Computed values

## Ba2InAuAs2 [P-6m2], on the lattice of Ba2AgAuAs2
SevenNet-0 (machine-learned potential) results
remark: without LO-TO splitting
top zone-centre optical mode: 168 cm⁻¹

## PtGeSi [F-43m]
PBEsol results
remark: without LO-TO splitting
top zone-centre optical mode: 256 cm⁻¹

## monoclinic AlZnAgS$_{3}$ [Cm], at the lattice parameters of AgZnGaS$_{3}$
r2SCAN results
remark: without LO-TO splitting
top zone-centre optical mode: 474 cm⁻¹

## CdBr2 [P3m1]
LDA results
remark: without LO-TO splitting
top zone-centre optical mode: 199 cm⁻¹